{"formula": "free-standing (010) slab of antipolar orthorhombic (Pbca) ZrO2 with 6 cation layers", "case": "Miller indices referred to a 10.1 × 5.3 × 5.1 Å cell, clean surface", "xc": "r2SCAN+rVV10", "remark": "this method missed its lab check", "change from the bulk in the spacing between cation layers 1 and 2 (counted from the surface, mean of both faces) [%]": -4.2, "change from the bulk in the spacing between cation layers 2 and 3 (counted from the surface, mean of both faces) [%]": 0.5, "change from the bulk in the spacing between cation layers 3 and 4 (counted from the surface, mean of both faces) [%]": 0.3}
{"formula": "free-standing (101) slab of monoclinic (P21/c) HfO2 with 5 cation layers", "case": "uncovered surfaces", "xc": "r2SCAN+rVV10", "remark": "this method missed its lab check", "change from the bulk in the spacing between cation layers 1 and 2 (counted from the face with the higher vacuum level) [%]": -19.9, "change from the bulk in the spacing between cation layers 2 and 3 (counted from the face with the higher vacuum level) [%]": 11.3, "change from the bulk in the spacing between cation layers 3 and 4 (counted from the face with the higher vacuum level) [%]": 22.7, "change from the bulk in the spacing between cation layers 4 and 5 (counted from the face with the higher vacuum level) [%]": -32.4}
{"formula": "a free-standing (001) film of 6 cation layers cut from tetragonal (P42/nmc) Hf0.5Zr0.5O2", "case": "indexed on a 3.6 × 3.6 × 5.2 Å cell, Hf and Zr in alternate planes, at -1.5% biaxial strain, bare", "xc": "r2SCAN+rVV10", "remark": "this method missed its lab check", "change from the bulk in the spacing between cation layers 1 and 2 (counted from the surface, mean of both faces) [%]": 1.9, "change from the bulk in the spacing between cation layers 2 and 3 (counted from the surface, mean of both faces) [%]": 0.9, "change from the bulk in the spacing between cation layers 3 and 4 (counted from the surface, mean of both faces) [%]": 0.6}